formula  space group  system  theory  remark  result
pseudomorphic Fe on graphene  -  2-layer film  r2SCAN+rVV10  -  work function 5.23 eV; shortest interfacial bond length to substrate C 2.14 Å; mean Bader charge per first-layer atom 0.19 e; size of the outermost atomic layer's Hirshfeld spin moment, per atom 2.78 Bohr magnetons; surface-layer d-band centre with respect to the Fermi level -1.12 eV
an adlayer of atomic P on Si-terminated Mo5Si3(110)  -  1.01 nm² cell  rev-vdW-DF2  -  work function at a coverage of 8.0 per nm² 5.05 eV; Δq_Bader per adsorbate (mean, negative for electron gain) at 8.0 nm⁻² -0.64 e; work function at a coverage of 11.9 per nm² 4.97 eV; Δq_Bader per adsorbate (mean, negative for electron gain) at 11.9 nm⁻² -0.35 e; work function at a coverage of 13.9 per nm² 4.84 eV; Δq_Bader per adsorbate (mean, negative for electron gain) at 13.9 nm⁻² -0.31 e
Os  No. 194  unsupported Ø 0.46 nm nanowire with [0001] axial orientation, made, 5 atoms per unit cell  RPBE on rescaled r2SCAN geometries  this method missed its lab check on elements' work functions; the relaxation wasn't fully converged  work function 4.37 eV
bare Cu(110) following iodine adsorption, 5.6 × 10¹⁴ cm⁻² I added  -  surface area of 0.72 nm² per cell  r2SCAN+rVV10  this method missed its lab check on level shifts  work function 4.44 eV; modification-induced work function change, ΔΦ -0.11 eV
adlayer of CoCp on Co/Si-terminated CoSi(100)  -  in-plane cell area 1.17 nm²  rev-vdW-DF2  -  work function at a coverage of 3.4 per nm² 4.04 eV; Δq_Bader per adsorbate (mean, negative for electron gain) at 3.4 nm⁻² -0.30 e; work function at a coverage of 4.3 per nm² 3.89 eV; Δq_Bader per adsorbate (mean, negative for electron gain) at 4.3 nm⁻² -0.28 e
NH-covered Ru(0001)  -  in-plane cell area 1.02 nm²  rev-vdW-DF2  -  work function at a coverage of 7.9 per nm² 3.14 eV; Δq_Bader per adsorbate (mean, negative for electron gain) at 7.9 nm⁻² -0.65 e; work function at a coverage of 9.8 per nm² 2.71 eV; Δq_Bader per adsorbate (mean, negative for electron gain) at 9.8 nm⁻² -0.64 e; work function at a coverage of 11.8 per nm² 2.31 eV; Δq_Bader per adsorbate (mean, negative for electron gain) at 11.8 nm⁻² -0.63 e
Cl/O/Mo(110) (10.7 Cl nm⁻² adsorbed after ½ ML O in threefold hollows with 2×1 order)  -  surface area of 1.12 nm² per cell  r2SCAN+rVV10  a rebuilt layer, which a real surface needn't reach; this method missed its lab check on level shifts  work function 6.28 eV; modification-induced work function change, ΔΦ 1.10 eV
TaP  No. 109  freestanding 1.14 nm (001) film, asymmetric slab of 8 atomic layers, Ta-terminated top surface  RPBE on rescaled r2SCAN geometries  this method missed its lab check on elements' work functions  mean work function φ (upper and lower surfaces) 4.58 eV
an adlayer of CO on Si-terminated MnP-type RhSi(011) (axes b < a < c)  -  1.58 nm² cell  rev-vdW-DF2  -  work function at a coverage of 10.1 per nm² 5.09 eV; Δq_Bader per adsorbate (mean, negative for electron gain) at 10.1 nm⁻² -0.32 e; work function at a coverage of 10.7 per nm² 5.10 eV; Δq_Bader per adsorbate (mean, negative for electron gain) at 10.7 nm⁻² -0.31 e; work function at a coverage of 11.4 per nm² 5.08 eV; Δq_Bader per adsorbate (mean, negative for electron gain) at 11.4 nm⁻² -0.30 e
an adlayer of SiCl on Si-terminated ZrSi2(021) (axes c < a < b)  -  0.92 nm² cell  rev-vdW-DF2  -  work function at a coverage of 8.7 per nm² 5.25 eV; Δq_Bader per adsorbate (mean, negative for electron gain) at 8.7 nm⁻² -0.17 e; work function at a coverage of 9.8 per nm² 5.55 eV; Δq_Bader per adsorbate (mean, negative for electron gain) at 9.8 nm⁻² -0.13 e
CoSi₂  No. 225  freestanding 0.75 nm (110) film, thickness: 4 atomic layers, adsorbate: Cl (ordered, top side only), coverage: 5 atoms/nm²  PBEsol on rescaled r2SCAN geometries  this method missed its lab check on elements' work functions  mean work function φ (upper and lower surfaces) 4.98 eV
MoSi2  I4/mmm  free-standing 1.19 nm thick (101) film, 12 atomic layers, both faces Si-terminated and cut 0.99 Å above the next Mo layer  PBEsol on rescaled r2SCAN geometries  this method missed its lab check on elements' work functions  work function 5.04 eV
initially bare TiN(100), after adsorbing 5.6 Br per nm²  -  0.71 nm² cell  rev-vdW-DF2//r2SCAN+rVV10  -  work function 5.83 eV; modification-induced work function change, ΔΦ 2.64 eV
Zn grown pseudomorphically on Ir(110)  -  2-layer film  r2SCAN+rVV10  -  work function 4.79 eV; shortest interfacial bond length to substrate Ir 2.68 Å; mean Bader charge per first-layer atom 0.34 e; size of the outermost atomic layer's Hirshfeld spin moment, per atom 0.00 Bohr magnetons
pseudomorphic Ti on Pd(100)  -  1 monolayer  r2SCAN+rVV10  the slab's magnetism may be an artefact  work function 3.86 eV; shortest interfacial bond length to substrate Pd 2.65 Å; mean Bader charge per first-layer atom 0.76 e; size of the outermost atomic layer's Hirshfeld spin moment, per atom 1.72 Bohr magnetons; surface-layer d-band centre with respect to the Fermi level 0.87 eV
Ir grown pseudomorphically on Cu(100)  -  3-layer film  r2SCAN+rVV10  -  work function 5.78 eV; shortest interfacial bond length to substrate Cu 2.66 Å; mean Bader charge per first-layer atom -0.15 e; size of the outermost atomic layer's Hirshfeld spin moment, per atom 0.00 Bohr magnetons; surface-layer d-band centre with respect to the Fermi level -2.47 eV
NiSi(111) slab with Ni/Si termination and a SiF adsorbate layer  -  in-plane cell area 1.16 nm²  rev-vdW-DF2  at best metastable in rev-vdW-DF2; lies above a mixture of thinner and denser layers in rev-vdW-DF2  work function at a coverage of 12.1 per nm² 6.48 eV; Δq_Bader per adsorbate (mean, negative for electron gain) at 12.1 nm⁻² 0.09 e
Mo grown pseudomorphically on Rh(110)  -  2-layer film  r2SCAN+rVV10  the slab's magnetism may be an artefact  work function 3.96 eV; shortest interfacial bond length to substrate Rh 2.63 Å; mean Bader charge per first-layer atom 0.46 e; size of the outermost atomic layer's Hirshfeld spin moment, per atom 0.02 Bohr magnetons; surface-layer d-band centre with respect to the Fermi level -0.03 eV
AlIr  No. 221  freestanding 0.85 nm (110) film, 4-layer slab  RPBE on rescaled r2SCAN geometries  this method missed its lab check on elements' work functions  work function 4.94 eV
CH₃C-covered Ir(111)  -  in-plane cell area 1.03 nm²  rev-vdW-DF2  -  work function at a coverage of 7.8 per nm² 3.57 eV; Δq_Bader per adsorbate (mean, negative for electron gain) at 7.8 nm⁻² -0.27 e; work function at a coverage of 9.7 per nm² 3.25 eV; Δq_Bader per adsorbate (mean, negative for electron gain) at 9.7 nm⁻² -0.28 e
Au grown pseudomorphically on Rh(111)  -  1-monolayer film  r2SCAN+rVV10  the slab's magnetism may be an artefact  work function 5.29 eV; shortest interfacial bond length to substrate Rh 2.90 Å; mean Bader charge per first-layer atom -0.07 e; size of the outermost atomic layer's Hirshfeld spin moment, per atom 0.00 Bohr magnetons; surface-layer d-band centre with respect to the Fermi level -4.10 eV
an adlayer of CO on Sc/Si-terminated ScSi(010) (axes c < a < b)  -  1.16 nm² cell  rev-vdW-DF2  the surface itself rearranges; the program warned about an electronic state  work function at a coverage of 13.8 per nm² 4.60 eV; Δq_Bader per adsorbate (mean, negative for electron gain) at 13.8 nm⁻² -1.09 e
pseudomorphic Re on Nb(100)  -  1 monolayer  r2SCAN+rVV10  -  work function 4.22 eV; shortest interfacial bond length to substrate Nb 2.63 Å; mean Bader charge per first-layer atom -0.88 e; size of the outermost atomic layer's Hirshfeld spin moment, per atom 0.00 Bohr magnetons; surface-layer d-band centre with respect to the Fermi level -0.21 eV
CH₃-covered W(110)  -  in-plane cell area 1.14 nm²  rev-vdW-DF2  -  work function at a coverage of 0.9 per nm² 4.70 eV; Δq_Bader per adsorbate (mean, negative for electron gain) at 0.9 nm⁻² -0.52 e; work function at a coverage of 3.5 per nm² 3.90 eV; Δq_Bader per adsorbate (mean, negative for electron gain) at 3.5 nm⁻² -0.55 e; work function at a coverage of 5.3 per nm² 3.49 eV; Δq_Bader per adsorbate (mean, negative for electron gain) at 5.3 nm⁻² -0.56 e
an adlayer of SiCl on Ru/Si-terminated CsCl-type RuSi(110)  -  0.97 nm² cell  rev-vdW-DF2  the surface itself rearranges  work function at a coverage of 12.3 per nm² 5.43 eV; Δq_Bader per adsorbate (mean, negative for electron gain) at 12.3 nm⁻² 0.24 e
AlRu  No. 221  freestanding 0.63 nm (110) film, thickness: 3 atomic layers, adsorbate: H (ordered, top side only), coverage: 7.9 atoms/nm²  PBEsol on rescaled r2SCAN geometries  this method missed its lab check on elements' work functions  mean work function φ (upper and lower surfaces) 4.87 eV
W grown pseudomorphically on Au(100)  -  3-layer film  r2SCAN+rVV10  -  work function 4.62 eV; shortest interfacial bond length to substrate Au 2.83 Å; mean Bader charge per first-layer atom 0.40 e; size of the outermost atomic layer's Hirshfeld spin moment, per atom 0.00 Bohr magnetons; surface-layer d-band centre with respect to the Fermi level -0.01 eV
layer of adsorbed O atoms on Si/Ti-terminated C54 TiSi₂(131) (lattice parameters a < b < c)  -  in-plane cell area 1.11 nm²  rev-vdW-DF2  the surface itself rearranges; lies above a mixture of thinner and denser layers in rev-vdW-DF2  work function at a coverage of 13.6 per nm² 5.28 eV; Δq_Bader per adsorbate (mean, negative for electron gain) at 13.6 nm⁻² -1.52 e
Ag grown pseudomorphically on Pd(111)  -  2-layer film  r2SCAN+rVV10  the program warned about an electronic state; the slab's magnetism may be an artefact  work function 4.64 eV; shortest interfacial bond length to substrate Pd 2.81 Å; mean Bader charge per first-layer atom 0.08 e; size of the outermost atomic layer's Hirshfeld spin moment, per atom 0.01 Bohr magnetons; surface-layer d-band centre with respect to the Fermi level -4.61 eV
RhAl(110) slab with Al/Rh termination and an AlCl adsorbate layer  -  in-plane cell area 1.01 nm²  rev-vdW-DF2  -  work function at a coverage of 7.9 per nm² 4.87 eV; Δq_Bader per adsorbate (mean, negative for electron gain) at 7.9 nm⁻² 0.99 e; work function at a coverage of 8.9 per nm² 4.80 eV
Al  Fm-3m  free-standing 1.15 nm thick (111) film, 5 atomic layers, with 7.3 F atoms/nm² adsorbed in an ordered layer on the top face  r²SCAN  this method missed its lab check on elements' work functions  mean work function φ (upper and lower surfaces) 4.29 eV
pseudomorphic Zr/TiN(111) with a clean, Ti-terminated substrate  -  1-monolayer film  r2SCAN+rVV10  the slab's magnetism may be an artefact  work function 4.35 eV; shortest interfacial bond length to substrate Ti 3.09 Å; size of the outermost atomic layer's Hirshfeld spin moment, per atom 0.57 Bohr magnetons; surface-layer d-band centre with respect to the Fermi level 1.63 eV